* WC (space group P-6m2), vacancy-assisted tin migration, on C's site, paired with a vacancy of C, rich limits set by the pure elements or spontaneous vacancies, ignoring other compounds: PBEsol on r2SCAN geometries (remark: the same calculation in r2SCAN missed its lab check; an upper bound; diffusion in real samples may be far faster) Q with thermal equilibrium vacancies (W-rich limit) 5.45 eV, Q with thermal equilibrium vacancies (C-rich limit) 5.94 eV
* NbSi2 (space group P6_222), vacancy-assisted chromium migration, on Nb's site, paired with a vacancy of Nb, rich limits set by the pure elements or spontaneous vacancies, ignoring other compounds: RPBE on r2SCAN geometries (remark: the same calculation in r2SCAN missed its lab check; an upper bound; diffusion in real samples may be far faster) Q with thermal equilibrium vacancies (Nb-rich limit) 8.04 eV, Q with thermal equilibrium vacancies (Si-rich limit) 6.46 eV
* OsAl (space group Pm-3m), vacancy-assisted lithium migration, on Os's site, paired with a vacancy of Os, rich limits set by the pure elements or spontaneous vacancies, ignoring other compounds: optB86b-vdW on r2SCAN geometries (remark: the same calculation in r2SCAN missed its lab check; an upper bound; diffusion in real samples may be far faster) Q with thermal equilibrium vacancies (Os-rich limit) 3.94 eV, Q with thermal equilibrium vacancies (Al-rich limit) 3.20 eV
* W (space group Pm-3n), vacancy-assisted molybdenum migration, on W's site, paired with a vacancy of W: PBEsol on r2SCAN geometries (remark: the same calculation in r2SCAN missed its lab check on differences between solutes) Ea for diffusion, equilibrium cv 6.49 eV, Ea for diffusion at constant cv 2.74 eV